First-principles data

compound & case & functional & remark & thermochemical threshold E$_{th}$(0 K) [eV] \\
\hline
reaction MgCl(OH)(g) + e⁻ → MgCl(g) + OH⁺(g) + 2e⁻ & - & B2GP-PLYP-D3(BJ)//ωB97X-D3(BJ) & not checked against measurements & 17.51 \\
ionizing collision of an electron with a free HOCl molecule producing OH + Cl⁺ + 2e & - & r²SCAN-D4//ωB97X-D3(BJ) & not checked against measurements & 15.31 \\
MnCl$_2$⁻ formation by electron attachment to gas-phase MnCl$_3$ with loss of a neutral chlorine atom & - & ωB97M-V//ωB97X-D3(BJ) & not checked against measurements & -0.02 \\
gas-phase dissociative ionization e⁻ + MoCl4(NEtMe) → MoCl4 + NEtMe⁺ (rearranged) + 2 e⁻ & - & r²SCAN-D4//ωB97X-D3(BJ) & not checked against measurements & 7.15 \\
the gas-phase ion-pair formation e⁻ + Ti(vinyl)(OMe)3 → Ti(OMe)3⁺ + C2H3⁻ + e⁻ & - & PBE0-D3(BJ)//ωB97X-D3(BJ) & not checked against measurements & 8.79 \\
gas-phase dissociative ionization e⁻ + Zr(NMe2) → Zr + NMe2⁺ + 2 e⁻ & - & ωB97M-V//ωB97X-D3(BJ) & not checked against measurements; a ground state's spin is unsure; an atom's spin-orbit lowering may be too small; the ion is taken intact, though it has a lower isomer & 12.24 \\
gas-phase dissociative ionization e⁻ + TeMe → Te⁺ + CH3 + 2 e⁻ & - & ωB97M-V//ωB97X-D3(BJ) & not checked against measurements & 11.26 \\
gas-phase electron–CH$_2$FCl collision process yielding the CHFCl⁺ fragment ion, a neutral H atom and 2 free electrons & - & ωB97M-V//ωB97X-D3(BJ) & - & 12.51 \\
gas-phase dissociative electron attachment e⁻ + Ga(O)Me → GaO + CH3⁻ & - & PBE0-D3(BJ)//ωB97X-D3(BJ) & not checked against measurements & 2.90 \\
ionizing collision of an electron with a free GeHFCl molecule producing GeFCl + H⁺ + 2e & - & B2GP-PLYP-D3(BJ)//ωB97X-D3(BJ) & not checked against measurements & 14.69 \\
the gas-phase ion-pair formation e⁻ + Al(allyl)Me2 → AlMe2⁺ + allyl⁻ + e⁻ & - & ωB97M-V//ωB97X-D3(BJ) & not checked against measurements & 8.54 \\
gas-phase dissociative ionization e⁻ + MoEtCl4 → MoCl4⁺ + C2H5 + 2 e⁻ & - & B2GP-PLYP-D3(BJ)//ωB97X-D3(BJ) & not checked against measurements & 9.67 \\
ionizing collision of an electron with a free ReO$_2$Cl molecule producing ReO$_2$ + Cl⁺ + 2e & - & ωB97M-V//ωB97X-D3(BJ) & not checked against measurements & 17.77 \\
gas-phase ion-pair formation e⁻ + Ru(EtCp)Me(CO) → Ru(EtCp)Me⁻ + CO⁺ + e⁻ & - & B2GP-PLYP-D3(BJ)//ωB97X-D3(BJ) & not checked against measurements; a ground state's spin is unsure & 15.84 \\
gas-phase dissociative ionization e⁻ + CF3CF=CHF → CHF=CF⁺ + CF3 + 2 e⁻ & parent molecule: (Z)-1,2,3,3,3-pentafluoropropene & PBE0-D3(BJ)//ωB97X-D3(BJ) & a ground state's spin is unsure & 14.33 \\
gas-phase electron–GeF$_2$Br$_2$ collision process yielding the GeF$_2$Br⁺ fragment ion, a neutral Br atom and 2 free electrons & - & B2GP-PLYP-D3(BJ)//ωB97X-D3(BJ) & not checked against measurements & 12.42 \\